At the MACE-MPA-0 (machine-learned potential) level, InGa$_2$Al$_3$P$_6$ [P31m] shows a B$_0$ of 86 GPa. According to DFT (PBE), cubic perovskite RbGeBr$_3$ has a B$_0$ of 23 GPa. At the SevenNet-l3i5+D3(BJ) (machine-learned potential) level, HgZnSe$_2$ [P6$_3$mc] shows a B$_0$ of 52 GPa. According to PET-OMat-S (machine-learned potential), Sr$_2$HfCrO$_6$ [P4/mmm] has a B$_0$ of 157 GPa.